Calculations on Mg2MnWN4 in Pmn21, #31 with DFT-HSE06 yield a largest atomic moment of 4.03 μB, a magnetisation of 0.00 T and a lead of parallel spins over the best other order of -33 meV per magnetic atom.
With DFT-r2SCAN, we obtain for Gd2Zn2O5 in I-42d, #122 (remark: the magnetic order is undecided) a largest atomic moment of 6.82 μB, a magnetisation of 0.00 T and a lead of parallel spins over the best other order of -5 meV per magnetic atom.